Simulation summary

| Formula | Space group | System | observed | Method | Remark | Enthalpy of formation [eV atom⁻¹] |
|---|---|---|---|---|---|---|
| Ba4ZnCd | P4/mmm | 1:1 superlattice | - | hybrid DFT (HSE06) | doubtful: it includes the strain energy of another functional's geometry | -0.2 |
| PdAgAuSe | Amm2 | 1 + 1 superlattice | - | hybrid DFT (HSE06) | doubtful: it includes the strain energy of another functional's geometry | -0.1 |
| W2C3 | Cmcm | - | - | PET-OMat-S (machine-learned potential) | - | 0.8 |
| ScAlN2 | Pmc21 | - | - | DFT (r2SCAN) | doubtful: it relaxed to a cell whose proportions differ from the given one's by over 8% | -1.8 |
| In3AsSb2 | F222 | - | - | MACE-MPA-0 (machine-learned potential) | - | 0.0 |
| TaCo2 | Fd-3m | - | - | DFT (r2SCAN) | doubtful | -0.1 |
| MnTe | Fm-3m | - | MnTe (P63/mmc): formation enthalpy = -26.6 kcal/mol (298 K, calorimetry) | PET-OMat-S (machine-learned potential) | not the ground state | -0.1 |
| MnSeTe | - | 2D sheet | - | r2SCAN+rVV10 | - | -0.5 |
| Y2Fe2In | Cmmm | - | - | DFT-PBEsol | - | -0.2 |
| Ba2CPNI2 | Cm | - | - | DFT-PBEsol | - | -1.2 |
| HfSnTe4 | P3m1 | 1:1 superlattice | - | DFT-PBEsol | - | -0.4 |
| Ca2LiCdGa6 | P-4m2 | 1:1 superlattice | - | PET-MAD-S 1.6 (machine-learned potential) | - | -0.4 |
| Ti2Ta2GeSi | P4mm | - | - | SevenNet-l3i5 (machine-learned potential) | - | -0.6 |
| MnNiSeS | Pmm2 | 3 + 3 superlattice | - | rev-vdW-DF2 | - | -0.5 |
| Ba4PbP | P4/mmm | - | - | r2SCAN+SOC | doubtful: it includes the strain energy of another functional's geometry | -0.9 |
| Sc2HfZrN4 | P4/mmm | 1:1 superlattice | - | AM05 | doubtful: it includes the strain energy of another functional's geometry | -2.0 |
| Ag8InSbBi2 | P-4m2 | 1:1 superlattice | - | PET-OMAD-S (machine-learned potential) | - | 0.0 |
| MnCuCo4Sn2 | P4/mmm | 2:2 superlattice | - | vdW-DF2 | - | 0.2 |
| NaAgCdSe2 | P3m1 | - | - | TPSS | - | -0.6 |
| InGa3PNAs2 | Pm | 2:2 superlattice | - | DFT (r2SCAN) | - | -0.3 |
| stannite Cu2CdGeSe4 | - | - | - | DFT (r2SCAN) | - | -0.4 |
| Sr4SeSTe2 | Pmm2 | - | - | MS1 | doubtful: it includes the strain energy of another functional's geometry | -2.0 |
| MnVFeSi | Pmm2 | 4:4 superlattice | - | rMS-RPBEl | doubtful: it includes the strain energy of another functional's geometry | -0.3 |
| Pb3SnSe4 | C2/m | - | - | DFT (r2SCAN) | - | -0.6 |
| Zn2C | Fm-3m | - | - | DFT (LDA) | - | 0.7 |
| Ba4CuAuAs2 | P4/mmm | 1:1 superlattice | - | AM05 | doubtful: it includes the strain energy of another functional's geometry | -0.7 |
| InAlSe3 | R3m | - | - | rev-vdW-DF2 | - | -0.7 |
| RhAl2Cu2 | P4/m | 1 + 1 superlattice | - | DFT (r2SCAN) | - | -0.5 |
| BeMgCdSSe2 | Pmn21 | 2 + 2 superlattice | - | PET-OMat-S (machine-learned potential) | - | -0.9 |
| TiAu2 | P6/mmm | - | - | DFT-PBEsol | - | -0.4 |
| In4HgSeTe2 | P2/m | - | - | hybrid DFT (HSE06) | doubtful: it includes the strain energy of another functional's geometry | -0.3 |
| Ca2CdZnSe2S2 | Pmm2 | 1:1 superlattice | - | SOGGA | - | -1.1 |